crystal	space group	case	functional	result
Tl3AsSe2S	Cm, No. 8	uniaxial strain ∥ [001]: +1.6%	DFT-PBE	longest distance from Tl to its first shell of neighbours 3.564 Å; mean transverse strain -0.530 %
TlCl	Cmcm	-0.5% biaxial strain in the (100) plane	DFT-PBEsol	longest distance from Tl to its first shell of neighbours 3.644 Å; strain normal to the (100) plane 0.524 %
TlCu2TaS4	Ama2, No. 40	-	DFT-PBEsol	longest distance from Tl to its first shell of neighbours 3.123 Å
YTlOSe	Pmm2	-	DFT-PBE	longest distance from Tl to its first shell of neighbours 3.019 Å
Sr2CuTl2O6	Cmce	-0.8% uniaxial strain along [010]	DFT-PBEsol	longest distance from Tl to its first shell of neighbours 2.106 Å; mean transverse strain 0.258 %
NaTlZn2F6	Pmm2, No. 25	under 5 GPa	DFT-PBEsol	longest distance from Tl to its first shell of neighbours 2.933 Å; change in volume -5.573 %
TlTaO4	Cmc2_1, No. 36	-	DFT-PBE	longest distance from Tl to its first shell of neighbours 2.507 Å